Computed values

Task: estimate the BSE on r2SCAN result for Si₂PF₁₁ (space group P3m1, No. 156).
Answer: P K-edge XLD 1.828 Mb and E_CBM − E_peak for the first P K-edge XANES peak (BSE) 7.2 eV